Computed values

compound, theory, remark, bond-breaking enthalpy at 298 K [kJ mol⁻¹], reaction entropy at 298 K and 1 bar [J/(mol K)]
gas-phase reaction AlH2(tBu) → AlH2 + tBu, PBE0-D3(BJ), not checked against measurements, 264.5, 165